ScP2Se6 [R3, rhombohedral] / HSE / computed electronic band gap: 0.00 eV
Sn3Pt4Sr2As [P-4m2, tetragonal] / r²SCAN / electric field gradient Vzz at Sr: -0.91 ×10²¹ V/m² / EFG asymmetry (Sr): 0.22 / magnitude of the Sr quadrupole coupling constant: 6.72 MHz / highest Sr NQR frequency: 1.12 MHz / electric field gradient Vzz at As: -8.63 ×10²¹ V/m² / EFG asymmetry (As): 0.00